formula, case, theory, remark, result
amorphous Ga-Zn oxide (Ga:Zn = 1:1), "O atom (bonded to 1 Ga and 3 Zn; 3.30 Å from the defect) at an O vacancy (charge 0; the missing O was bonded to 1 Ga and 2 Zn; nearest metals Ga at 1.5 Å, Zn at 1.8 Å, Zn at 2.1 Å, Ga at 2.8 Å and Ga at 3.3 Å)", r2SCAN, "such values missed their lab check; a learned potential made the glass; the sign means little, as η is near 1", ¹⁷O quadrupolar coupling constant C_Q -1.93 MHz; asymmetry parameter η of the electric field gradient tensor 0.94
amorphous In-Ga oxide (In:Ga = 2:1), "O atom (bonded to 3 In and 1 Ga; 3.86 Å from the defect) at an O vacancy (charge 0; the missing O was bonded to 2 In and 1 Ga; nearest metals In at 1.7 Å, Ga at 1.9 Å, In at 2.4 Å, In at 3.4 Å and In at 3.4 Å)", LAK on r²SCAN geometries, such values missed their lab check; a learned potential made the glass; it may ionize in a larger cell, ¹⁷O quadrupolar coupling constant C_Q -1.90 MHz
amorphous indium-zinc oxide (2:1 In:Zn), "O atom (bonded to 3 In; to 4 In without the defect; 2.00 Å from the defect) at an O vacancy (charge +2; the missing O was bonded to 3 In; nearest metals In at 2.0 Å, In at 2.0 Å, In at 2.2 Å, In at 3.4 Å and In at 3.4 Å)", HSE06 on r²SCAN geometries, such values missed their lab check; a learned potential made the glass, ¹⁷O quadrupolar coupling constant C_Q 4.96 MHz
amorphous indium-gallium oxide (1:5 In:Ga), "O atom (bonded to 1 In and 2 Ga; 3.49 Å from the defect) at interstitial H (charge +1; as a hydroxyl; nearest metals Ga at 2.4 Å, Ga at 2.5 Å, Ga at 2.7 Å, Ga at 2.7 Å and In at 3.5 Å)", HSE06 on r²SCAN geometries, such values missed their lab check; a learned potential made the glass; includes a lasting rearrangement of the glass, ¹⁷O quadrupolar coupling constant C_Q 5.03 MHz